Compound & Space group & System & Functional & Remark & Result \\
\hline
zircon-type ZrSiO$_4$ & - & Al$_\text{Si}$ defect & r²SCAN & - & aluminum Bader net charge at a total defect charge of -1 2.57 e \\
InP (indium(III) phosphide) & F$\bar{4}$3m, cubic & slip by 1/2[1$\bar{1}$0] on the (111) plane, shuffle plane, 2% in-plane biaxial compression & r²SCAN & - & Burgers vector magnitude of the slip 4.093 Å \\
gas-phase dissociation GaH3(NMe3) → GaH2(NMe3) + H & - & - & PBE0-D3(BJ)//ωB97X-D3(BJ) & not checked against measurements & energy required to break the bond at T = 0 K 3.42 eV \\
CHCHCHCHCCHC/Ru(10$\bar{1}$1) & - & - & r2SCAN+rVV10//rev-vdW-DF2 & the same calculation in rev-vdW-DF2 missed its lab check & ΔE$_{form}$ (ref. CH$_4$(g) and H$_2$(g)) 5.97 eV \\
CH2C adsorbed on Al/Ni-terminated NiAl(110) & - & - & rev-vdW-DF2 & this method missed its lab check & ΔE$_{form}$ (ref. CH$_4$(g) and H$_2$(g)) 2.65 eV \\
c-elemental silicon & - & Y$_\text{Si}$ defect, total spin moment of 1 μB in the 0 charge state and 0 μB in the -1 charge state & HSE & such energies were too low in their lab check & vertical optical emission energy, conduction band to defect, charge 0 before capture 0.48 eV; vertical photoionization energy for electron emission from charge state -1 0.76 eV; E$_{em}$ for hole capture at q = -1 (vertical, if radiative) 0.37 eV; vertical photoionization energy for hole emission from charge state 0 0.65 eV \\
amorphous SiO$_2$ with 4.1×10¹⁴ OH/cm² & - & reaction butanal → C4H8O* (in which the surface's O-Si bond parts), 1.45 nm² of surface per supercell & r2SCAN+rVV10 & one patch of a glass that a learned potential made; the slab has a lower form & C–O separation at the saddle point for the bond that forms 1.87 Å; O–Si separation at the saddle point for the bond that forms 1.84 Å; d$_{TS}$(O–Si) of the bond cleaved in the reaction 1.91 Å; lower bound on ν$_{imag}$ of the transition state 203 cm⁻¹ \\
bare platinum(111) & - & reaction Hf(MeCp)2Me2 → Hf(MeCp)2Me* + Me* (Hf(MeCp)2Me2 = dimethylbis(methylcyclopentadienyl)hafnium), supercell area 1.07 nm², p$_{gas}$ = 10 Pa & transition-state theory on r2SCAN+rVV10 & this method missed its lab check on sticking probabilities; a lower, reacted state exists; its electronic state is in doubt; with estimated vibrations & log₁₀ of the net reaction rate per surface site (s⁻¹) at 150 °C, side reactions ignored 4.1; log₁₀ of the net reaction rate per surface site (s⁻¹) at 250 °C, side reactions ignored 4.1; log₁₀ of the net reaction rate per surface site (s⁻¹) at 350 °C, side reactions ignored 4.0; log₁₀ of the net reaction rate per surface site (s⁻¹) at 450 °C, side reactions ignored 4.0 \\
amorphous Al$_2$O$_3$ with 7.2×10¹⁴ OH/cm² & - & reaction O-H* + Ru(EtCp)2 → O-Ru(EtCp)* + EtCpH (Ru(EtCp)2 = bis(ethylcyclopentadienyl)ruthenium) at a full inhibitor layer of acetic acid (bound by AcOH + OH* → C2H3O2* + H2O; 5.4 per nm²), supercell area 1.11 nm², p$_{gas}$ = 10 Pa & transition-state theory on r2SCAN+rVV10 & not checked against measurements; crowded by its periodic images; from a constrained structure, not a true saddle; one patch of a glass that a learned potential made; the final products' energy is unknown; the reference layer relaxed to a lower form; the slab has a lower form; with estimated vibrations & log₁₀ of the net reaction rate per surface site (s⁻¹) at 150 °C, side reactions ignored -67.9; log₁₀ of the net reaction rate per surface site (s⁻¹) at 250 °C, side reactions ignored -55.4; log₁₀ of the net reaction rate per surface site (s⁻¹) at 350 °C, side reactions ignored -46.9 \\
gaseous B(vinyl)3 & - & name: trivinylborane & ωB97M-V//ωB97X-D3(BJ) & - & energy change on structural relaxation of the cation after vertical ionization -0.76 eV; ΔE$_{relax}$ (anion, neutral geometry → anion geometry) -0.08 eV \\
substitutional nitrogen impurity (N_O) in amorphous In-Ga-Zn-O of composition In:Ga:Zn = 1:4:1 & - & O site, d(O–Ga) = 1.81, 1.87 Å and d(O–Zn) = 1.94 Å in the pristine structure, E$_F$ = E$_{CBM}$, chemical potentials from ½N$_2$ and ½O$_2$ & DD-PBE0 & a learned potential made the glass; not checked against measurements, and a related check on crystals missed; one site in one model & energy of formation for charge state +1 6.44 eV; energy of formation for charge state -1 3.18 eV \\
the gas-phase dissociative ionization e⁻ + RhCp(CO)(CNMe) → RhCp(CO)⁺ + CNMe + 2 e⁻ & - & CNMe: methyl isocyanide & r2SCAN-D4//ωB97X-D3(BJ) & not checked against measurements & thermodynamic energy threshold E$_{thr}$ at 0 K 9.40 eV \\
zincblende boron monophosphide & - & As$_\text{B}$ defect, 1 × 10²⁰ cm⁻³ defects in the +1 charge state, 1 unpaired electron each, excluding scattering by free carriers & PBEsol (partly with r2SCAN force constants) + T-matrix and Boltzmann transport & the same calculation in r2SCAN missed its lab check on dopants that give free carriers; leaves out scattering by the defect's spin or reorientation; from a small supercell, whose images affect the defect strongly & avg. phonon-defect scattering rate (ΔM only, f = 1.5 THz) 0.18 ns⁻¹; avg. phonon-defect scattering rate (ΔM only, f = 2 THz) 0.66 ns⁻¹; avg. phonon-defect scattering rate (ΔM only, f = 3 THz) 5.1 ns⁻¹; avg. phonon-defect scattering rate (ΔM only, f = 4 THz) 35 ns⁻¹; avg. phonon-defect scattering rate (ΔM only, f = 6 THz) 180 ns⁻¹; avg. phonon-defect scattering rate (ΔM only, f = 8 THz) 74 ns⁻¹ \\
Au (gold) & Fm$\bar{3}$m, cubic & Sb_Au at the (111) intrinsic stacking fault, with respect to the same site in the bulk & PBEsol on rescaled r2SCAN geometries (VASP) & not checked against measurements & site energy at 1.2 Å from the fault center (hexagonal stacking) -0.134 eV; site energy ΔE in a cubic (ABC) stacking environment, 3.6 Å from the central plane of the planar defect -0.068 eV \\
ferroelectric Pca2_1 Hf$_{0.5}$Zr$_{0.5}$O$_2$(001) film sandwiched between W(110) electrodes under short-circuit conditions & - & 8 cation planes thick, ordered alloy, bcc W strained to fit the film, abrupt single-domain model, polarization counted from cubic fluorite, with 1/2 O removed and 1/2 F added for each outermost cation at its top interface, at the top electrode & RPBE on r2SCAN+rVV10 geometries & the same calculation in r2SCAN+rVV10 missed its lab check; includes any change in the interface's bonding & Φ$_n$(P away from electrode) − Φ$_n$(P toward electrode) -0.34 eV \\
[Co(C$_6$H$_4$N$_3$)(H$_2$O)$_5$]+ (solvent: water) & - & octahedral, quartet, ligand bound by 1 ring N; ligand, in any protonation state: benzotriazole & B3LYP-D4/C-PCM with 12 explicit outer waters & - & ⟨r(Co–N_ring)⟩ 2.135 Å; mean Co–O(aqua) distance 2.144 Å; number of solute–outer water hydrogen bonds with the solute as donor 8; number of H-bonds accepted by the solute from the outer waters 6 \\